Calculated properties

- InAgBa4(101) surface (P4/mmm), 15.9 Å thick: r2SCAN E_surf 0.49 J m-2
- InNi6Sb (P4/mmm), Fe atom occupying a Ni lattice site (next to 4 In and 8 Ni), 1/24 substitution: r2SCAN mean density of states in a window of roughly ±0.4 eV centred on E_F 0.640 states/eV per atom, DOS spin polarization near E_F -14.91 %, total spin moment m_s of the cell 4.028 Bohr magnetons, largest atomic spin magnetic moment 3.083 Bohr magnetons
- Ta3Ba4NaO12 (Im-3m): PBEsol aggregate compressional wave velocity V_P 5.686 km/s, v_t (polycrystal) 3.319 km/s, Debye temperature from elastic constants 454.9 K
- Ge9C (Imm2): PBEsol volume 20.3 Å³/atom
- V3Nb2Ta2C7 (R-3m): PET-OMat-S (machine-learned potential) heat of formation -0.50 eV per atom
- Y4As3Sb (Cmmm), neutral Y vacancy (next to 4 As and 2 Sb), 32-atom supercell, referenced to the pure elements: PET-OMAD-S (machine-learned potential) energy of formation 5.20 eV
- SnGeSe4 (P-42c): PBEsol (remark: without LO-TO splitting) ω_max(Γ) 301 cm-1
- ReSTe (F-43m), Rh atom occupying a Re lattice site, 1/16 substitution: SCAN (remark: doubtful: it includes the strain energy of another functional's geometry) energy of substitution 0.49 eV
- SnSc5Te5(010) surface (C2/m), 8.7 Å thick: PBEsol vacuum work function 3.93 eV
- TiCsSeS2(100) surface (P-1), 21.5 Å thick: GAM VBM depth below vacuum 4.86 eV
- FeMnCaSi2(100) surface (I-4m2), 7.7 Å thick: PBEsol theoretical energy gap 0.00 eV
- Co2CeP2 (I4/mmm), neutral Co vacancy, 25-atom supercell, referenced to the pure elements: PET-OMat-S (machine-learned potential) energy of formation 0.80 eV
- PtHfGe (Pnma), Sn atom occupying a Ge lattice site, 1/8 substitution: HSE06 theoretical E_gap (HOMO-LUMO) 0.000 eV
- Ga2NbZr3C2(11-20) surface (P3m1), 8.1 Å thick: HSE06 mean density of states in a window of roughly ±0.2 eV centred on E_F 0.438 states/eV per atom
- CoTi (Pm-3m), vanadium atom occupying a Co lattice site, 1/16 substitution: PBEsol+DMFT largest paramagnetic-state d-shell local moment at long times 0.485 Bohr magnetons, maximum equal-time d-shell moment 1.847 Bohr magnetons
- CdTl2SiTe4 (I-42m): PBEsol hole effective mass (harmonic mean over directions) 0.381 m0
- CuIr2Zr (P4/mmm), neutral Zr vacancy, 32-atom supercell, referenced to the pure elements: PBEsol energy of formation 5.42 eV
- Li2HgSiSe4 (I-42m): HSE12 theoretical lowest direct bandgap 2.628 eV
- zirconium carbosulfide MAX phase(11-20) surface, 6.8 Å thick: PBEsol E_surf 2.48 J m-2
- Sc2AsTe (P63/mmc), neutral As self-interstitial, 32-atom supercell, referenced to the pure elements: PBEsol energy of formation 3.22 eV
- NiHfP(11-20) surface (P63/mmc), 5.5 Å thick: MS-PBEl vacuum work function 4.16 eV
- Zn3MgSeTe3 (Pmm2): MACE-MPA-0 (machine-learned potential) Hill shear modulus 19.05 GPa, modulus of elasticity (Hill average) 50.07 GPa, Hill-averaged Poisson ratio 0.314, aggregate compressional wave velocity V_P 3.807 km/s, v_t (polycrystal) 1.983 km/s, Debye temperature from elastic constants 214.5 K
- Al8GaScN10 (C2/m): r2SCAN (remark: doubtful) average electron effective mass 0.75 m0
- Ti5TaC4Si2 (P-3m1), neutral Ta vacancy, 48-atom supercell, referenced to the pure elements: PBEsol energy of formation 6.31 eV